Calculated properties

Compound & Symmetry & Case & Theory & Calculated bandgap energy [eV] \\
\hline
CaY$_{3}$Al$_{8}$ & R3m & (0001) biaxial strain, ε = -3% & HSE06 & 0.0 \\
Ta$_{2}$Pd$_{3}$Pt$_{3}$ & Pmmm & - & HSE06 & 0.0 \\